LDA on r2SCAN+rVV10 geometries predicts that the 180° domain wall on (010) in polar orthorhombic (Pca21) Hf₀.₈₀₆Ti₀.₁₉₄O₂ (tetragonal order parameter not reversed, polar layers in phase, one randomly generated arrangement with 216 sites) (remark: not checked against measurements) has a domain wall formation energy (DWE) of 284 mJ/m².